Simulation summary

- amorphous indium gallium zinc oxide with an atomic ratio of In:Ga:Zn = 10:1:1, O atom (neighbours In at 2.11 Å (which has 6 O), In at 2.12 Å (4 O), Zn at 2.13 Å (4 O), In at 2.28 Å (3 O); 3.35 Å from the defect) at an O vacancy (charge 0; the missing O was bonded to 3 In; nearest metals In at 1.3 Å, In at 1.9 Å, In at 2.5 Å, In at 3.6 Å and In at 3.6 Å): LAK with a full core hole on r2SCAN geometries (remark: such values missed their lab check; a learned potential made the glass; includes a lasting rearrangement of the glass) shift of the onset of the O K-edge absorption (relative to the same atom without the defect) 0.25 eV, shift of the centroid of the O K-edge absorption (relative to the same atom without the defect) -0.18 eV
- amorphous InGaZnO4, O atom (neighbours Ga at 1.85 Å (which has 4 O), In at 2.15 Å (6 O), In at 2.37 Å (4 O), In at 2.44 Å (4 O); 3.06 Å from the defect) at an O vacancy (charge 0; the missing O was bonded to 2 In and 1 Zn; nearest metals In at 1.7 Å, In at 2.0 Å, Zn at 2.6 Å, Ga at 3.4 Å and Ga at 3.7 Å): LAK with a full core hole on r2SCAN geometries (remark: such values missed their lab check; a learned potential made the glass) shift of the onset of the O K-edge absorption (relative to the same atom without the defect) -0.68 eV, shift of the centroid of the O K-edge absorption (relative to the same atom without the defect) 0.01 eV
- amorphous indium gallium zinc oxide with an atomic ratio of In:Ga:Zn = 1:3:6, O atom (of a hydroxyl; neighbours Zn at 1.94 Å (which has 4 O), Zn at 2.03 Å (5 O), Zn at 2.07 Å (4 O); H at 1.020 Å; 1.02 Å from the defect) at interstitial H (charge +1; as a hydroxyl; nearest metals Zn at 2.2 Å, Zn at 2.4 Å, Zn at 2.4 Å, Ga at 2.6 Å and Zn at 2.8 Å): LAK with a full core hole on r2SCAN geometries (remark: such values missed their lab check; a learned potential made the glass; includes a lasting rearrangement of the glass) shift of the onset of the O K-edge absorption (relative to the same atom without the defect) 2.16 eV, shift of the centroid of the O K-edge absorption (relative to the same atom without the defect) 1.13 eV
- amorphous indium gallium zinc oxide with an atomic ratio of In:Ga:Zn = 5:1:6, O atom (neighbours In at 2.02 Å (which has 5 O), In at 2.19 Å (6 O), In at 2.20 Å (7 O); 2.93 Å from the defect) at an O vacancy (charge +2; the missing O was bonded to 1 In and 3 Zn; nearest metals Zn at 1.8 Å, Zn at 2.4 Å, Zn at 2.5 Å, Zn at 2.9 Å and In at 3.2 Å): r2SCAN with half a core hole (remark: such values missed their lab check; a learned potential made the glass) shift of the onset of the O K-edge absorption (relative to the same atom without the defect) -0.48 eV, shift of the centroid of the O K-edge absorption (relative to the same atom without the defect) -0.21 eV
- a-In-Ga-O (cation ratio In:Ga = 3:1), O atom (neighbours In at 2.15 Å (which has 5 O), In at 2.16 Å (5 O), In at 2.30 Å (6 O), In at 2.33 Å (6 O); 1.95 Å from the defect) at an O vacancy (charge +2; the missing O was bonded to 4 In; nearest metals In at 2.0 Å, In at 2.2 Å, In at 2.3 Å, In at 3.0 Å and Ga at 3.2 Å): r2SCAN with a full core hole (remark: such values missed their lab check; a learned potential made the glass) shift of the onset of the O K-edge absorption (relative to the same atom without the defect) -0.22 eV, shift of the centroid of the O K-edge absorption (relative to the same atom without the defect) -0.17 eV
- Ga2O3 in the amorphous phase, O atom (neighbours Ga at 1.92 Å (which has 5 O), Ga at 1.96 Å (3 O), Ga at 2.03 Å (5 O), Ga at 2.10 Å (5 O); 3.53 Å from the defect) at an O vacancy (charge 0; the missing O was bonded to 3 Ga; nearest metals Ga at 1.2 Å, Ga at 1.9 Å, Ga at 2.5 Å, Ga at 3.3 Å and Ga at 3.4 Å): LAK with a full core hole on r2SCAN geometries (remark: such values missed their lab check; a learned potential made the glass; includes a lasting rearrangement of the glass) shift of the onset of the O K-edge absorption (relative to the same atom without the defect) 0.50 eV, shift of the centroid of the O K-edge absorption (relative to the same atom without the defect) 0.18 eV